DFT results

InSnRbCl6 (P312, #149) by r2SCAN+D3(BJ)+SOC (remark: doubtful) -> orientationally averaged effective hole mass (harmonic average) 6.582 m_e
Ga2Se3 (C2/m), sheet, 1 layer by LDA -> orientationally averaged effective hole mass (harmonic average) 0.355 m_e